Computed values

With r2SCAN, we obtain for an O atom (bonded to 1 In and 2 Ga; to 1 In, 2 Ga and 1 Zn without the defect; 3.32 Å from the defect) at an O vacancy (charge 0; the missing O was bonded to 1 In, 1 Ga and 2 Zn; nearest metals Zn at 1.8 Å, Ga at 1.9 Å, In at 2.0 Å, Zn at 2.5 Å and Zn at 3.7 Å) in InGaZnO₄ quenched into the amorphous state at 270 K ps⁻¹ (remark: not checked against measurements; a learned potential made the glass; with the core hole its sign may differ) an initial-state ΔBE(O 1s) vs. the O mean in the defect-free film of 0.07 eV and an initial-state O 1s core-level shift (CLS) from the same atom's binding energy in the pristine structure of -0.07 eV.